First-principles data

Task: estimate the r²SCAN+U+rVV10 result for KPbCo2Cl8 in R-3, rhombohedral.
Answer: total DOS at the Fermi energy calculated with SOC 0.42 per eV per atom

Q: What does r²SCAN+rVV10 give for ordered YTe0.8Se0.2 in I4/mmm, tetragonal?
A: The total DOS at the Fermi energy calculated with SOC is 0.46 per eV per atom.

Q: What does r²SCAN give for Mo2CrIr5 in Amm2?
A: The total DOS at the Fermi energy calculated with SOC is 0.63 per eV per atom.

Q: What does r²SCAN give for ScRhIrSn in I-4m2, tetragonal?
A: The total DOS at the Fermi energy calculated with SOC is 0.24 per eV per atom.

Q: What does r²SCAN give for CaMg14Sn in Amm2?
A: The total DOS at the Fermi energy calculated with SOC is 0.42 per eV per atom.

Q: What does r²SCAN give for MoMn3Pt12 in P4/mmm, tetragonal?
A: The total DOS at the Fermi energy calculated with SOC is 0.74 per eV per atom.

Task: estimate the r²SCAN+U+rVV10 result for Rb2MnInI6 in P-1, triclinic.
Answer: total DOS at the Fermi energy calculated with SOC 0.18 per eV per atom

Q: What does r²SCAN give for CaIrGe3 in I4mm, tetragonal?
A: The total DOS at the Fermi energy calculated with SOC is 0.33 per eV per atom.